DFT results

- CsCuHgS2 (cesium copper mercury sulfide) (#67): r2SCAN+rVV10 computed bandgap 1.8 eV
- As1 I1 Se1 (#166): optB86b-vdW density ρ 5.37 g/cm3
- Mg3GeSe4 (I4/mmm): HSE computed smallest valence-to-conduction band separation at the same k-point 0.97 eV
- Ni7Rh4H4 (nickel rhodium hydride) (#139): r²SCAN cell volume per atom 9 Å³ per atom